DFT results

According to r²SCAN, an O atom (bonded to 3 In; 3.40 Å from the defect) at interstitial H (charge +1; as a hydroxyl; nearest metals Zn at 2.4 Å, In at 2.7 Å, In at 2.9 Å, Zn at 2.9 Å and In at 2.9 Å) in amorphous InGaZnO4 (remark: not checked against measurements; a learned potential made the glass; includes a lasting rearrangement of the glass; without the cell's charged background, about 0.2 eV higher per unit of positive charge; with the core hole its sign may differ) has an initial-state O 1s binding-energy shift (relative to its element's mean in the defect-free film) of -0.14 eV and an initial-state O 1s binding-energy shift (relative to the same atom without the defect) of 0.10 eV.